At the GAM level, CaTcF$_6$ [Fm-3m] shows a structural energy difference relative to the P312 form of -19.30 meV per atom. At the vdW-DF-cx level, SrWF$_6$ [Fm-3m] (started as I4/m) shows a structural energy difference relative to the P312 form of 52.92 meV per atom.